VASP (PBE) gives NV⁻ in strained 3C-SiC (back-site Sn, ε = (−0.5, −0.5, −0.5)%) a zero-field splitting D of 1565 MHz and an E of 39.7 MHz.

r²SCAN+rVV10 predicts that CsPt2B2 (space group I4/mmm) has a mass per unit volume of 9.04 g cm⁻³, a decomposition energy ΔEd (compound minus competing phases) of 78 meV atom⁻¹, an energy of cohesion of 5.21 eV atom⁻¹ and a DOS at the Fermi level of 0.27 per eV per atom.

r2SCAN meta-GGA gives AcCuSi (space group P6₃/mmc) a mass per unit volume of 7.54 g cm⁻³, an energy of cohesion of 4.62 eV atom⁻¹ and a DOS at the Fermi level of 0.296 per eV per atom.

r2SCAN meta-GGA predicts that CuNbF6 (space group P-31c) has a computed VBM–CBM gap of 0.9 eV.

r²SCAN+rVV10 gives a (101̄2)-oriented LaNiSb surface (space group P6₃/mmc) (spin polarisation off) an E_vac − EF of 3.1 eV.

r2SCAN meta-GGA predicts that YZrF7 (space group P21) has a formation energy from the elements of -4.2 eV atom⁻¹.

DFT (PBEsol) predicts that ThCuSb₂ (space group P4/nmm) has a formation energy from the elements of -0.6 eV atom⁻¹.

r2SCAN meta-GGA predicts that CdSO₄ (space group Cmcm) has a magnetic moment of 0.0 Bohr magnetons per atom.